First-principles data

Task: estimate the PET-OMAD-S (machine-learned potential) result for MgPt6Zn (Fm-3m).
Answer: softest optical mode frequency at q = 0 (negative if unstable) 67.46 cm-1